Calculated properties

pristine cobalt (0001) substrate, surface Co atom (bonded to 9 Co, and to C of the adsorbate; 0.1 Å above the adsorbate-free surface's top heavy atom; one of 3 alike) beside reacted SiMe3(NHSiMe3) (split into C5H16NSi2 (on Co) and CH3 (on Co)), at a coverage of 0.68/nm² / PBEsol ΔSCF on r2SCAN+rVV10 geometries (remark: its lab check passed, but had no case like this; other products may be lower; about the mean of a spin-split line) / Co 2p3/2 BE shift from the substrate signal -0.14 eV